{"compound": "hexagonal lanthanum oxide", "space_group": "#164", "system": "tin on the lanthanum site (SnLa)", "method": "r2SCAN meta-GGA", "net atomic charge of Sn from Bader analysis, defect charge state +1 [e]": 2.45, "net atomic charge of Sn from Bader analysis, defect charge state -1 [e]": 1.36}
{"compound": "bare rutile-phase SnO2(110) slab", "system": "top Sn atom (originally bonded to 5 O) carrying 1 OCH3 (the surface has 1 H on its O atoms), periodic surface cell, 1.29 nm² in area", "method": "r²SCAN+rVV10", "remark": "sensitive to the slab's thickness", "Bader charge of the Sn atom [e]": 2.59, "total Bader charge on the ligands [e]": -0.63, "Sn atom outward displacement [angstrom]": 0.19, "shortest Sn-surface bond distance, d_min [angstrom]": 2.08, "number of surface bonds retained by the Sn atom": 5}
{"compound": "o-hafnium oxide", "space_group": "#29", "system": "tin on the hafnium site (SnHf)", "method": "r2SCAN meta-GGA", "net atomic charge of Sn from Bader analysis, defect charge state 0 [e]": 2.58, "net atomic charge of Sn from Bader analysis, defect charge state -2 [e]": 1.53}
{"compound": "(001) SnF4", "system": "top Sn atom (originally bonded to 6 F) carrying 1 py (py = pyridine), periodic surface cell, 1.65 nm² in area", "method": "r²SCAN+rVV10", "Bader charge of the Sn atom [e]": 2.77, "total Bader charge on the ligands [e]": 0.32, "Sn atom outward displacement [angstrom]": 0.10, "shortest Sn-surface bond distance, d_min [angstrom]": 2.08, "number of surface bonds retained by the Sn atom": 5}